1. CdSnSi2O7 in C2, #5: PBE+D3 hole mass (harmonic mean over directions) 1.838 m_e
2. ordered Cs1.5K4.5InAs3 in Pm, #6: GGA-PBE (remark: doubtful: the gap is so narrow that the bands may be inverted) hole mass (harmonic mean over directions) 2.286 m_e
3. CsRbPtI6 in F-43m: GGA-PBE (remark: doubtful) hole mass (harmonic mean over directions) 0.965 m_e
4. Sc2AlBiO6 in R3: SCAN hole mass (harmonic mean over directions) 1.802 m_e, energy of mixing from Sc3BiO6 and Al3BiO6 in the R3 structure -12.11 meV/atom
5. ZrSnGeSiO8 in I-4: GGA-PBEsol (remark: doubtful) hole mass (harmonic mean over directions) 1.346 m_e
6. ordered Hf0.5Ti0.5S2 in Pc, #7: GGA-PBE hole mass (harmonic mean over directions) 0.408 m_e
7. Sn3S2Se4 in Cm, #8: r²SCAN hole mass (harmonic mean over directions) 0.621 m_e
8. ordered SnS1.8Se0.2 in Cm, #8: PBE+D3(BJ) (remark: doubtful) hole mass (harmonic mean over directions) 0.563 m_e
9. Sc3In2N5 in Immm: GGA-PBE hole mass (harmonic mean over directions) 0.461 m_e, shear modulus (Hill average) 112.1 GPa, Young's modulus (Hill average) 279.3 GPa, Poisson's ratio (Hill average) 0.245, longitudinal speed of sound in a polycrystal 7.480 km/s
10. Al4B4N4AsP3 in P-6m2, #187: r2SCAN+rVV10 (remark: doubtful: the gap is so narrow that the bands may be inverted) hole mass (harmonic mean over directions) 0.188 m_e
11. MgCdZnTe3 in P3m1, #156: GGA-PBE hole mass (harmonic mean over directions) 0.233 m_e, shear modulus (Hill average) 14.83 GPa, Young's modulus (Hill average) 39.18 GPa, elastic constant C11 59.27 GPa, elastic constant C12 26.21 GPa
12. ordered Sn0.5Si0.5C in P63mc, #186: GGA-PBE hole mass (harmonic mean over directions) 0.489 m_e, shear modulus (Hill average) 115.7 GPa, Young's modulus (Hill average) 279.4 GPa, elastic constant C11 320.7 GPa, elastic constant C12 87.89 GPa